Calculated properties

r²SCAN run on Sc2Fe3Si in #194, (10-11) surface plane finished: E_vac − E_F = 3.30 eV
r²SCAN run on PaZnGa in #194, (11-24) surface plane finished: E_vac − E_F = 3.59 eV
r²SCAN run on Sr3Ag4Ga4 in #71, (114) surface plane finished: E_vac − E_F = 3.45 eV
r²SCAN run on ZrTiCo in Pnma, (112) surface, no spin finished: E_vac − E_F = 3.88 eV
r²SCAN run on Zr2Ni3P3 in #62, (410) surface plane, non-spin-polarized finished: E_vac − E_F = 4.33 eV
r²SCAN run on Sc2BiSe in #194, (10-10) surface plane finished: E_vac − E_F = 3.94 eV
r²SCAN run on Mn in #229, (211) surface plane finished: E_vac − E_F = 4.00 eV [measured: Mn (I-43m): work function = 3.9 eV (polycrystal, preferred literature value)]
r²SCAN run on YAgIn2 in #63, (041) surface plane finished: E_vac − E_F = 3.92 eV